Simulation summary

SrRuIrSn₂ in P4/nmm, no. 129 by r²SCAN -> imaginary dielectric function ε2 (interband only) at 3 eV 8.1, imaginary dielectric function ε2 (interband only) at 5 eV 5.9
La₂Ni₄PtGe₃ in P4̄m2, no. 115 by r²SCAN -> imaginary dielectric function ε2 (interband only) at 3 eV 9.6, imaginary dielectric function ε2 (interband only) at 5 eV 8.0
Sc₄CuS₂ in Cmcm, no. 63 by r²SCAN -> imaginary dielectric function ε2 (interband only) at 3 eV 7.3, imaginary dielectric function ε2 (interband only) at 5 eV 6.6
Hf₂Ru₅B₂Sb in P4/mbm, no. 127 by r²SCAN -> imaginary dielectric function ε2 (interband only) at 3 eV 22, imaginary dielectric function ε2 (interband only) at 5 eV 12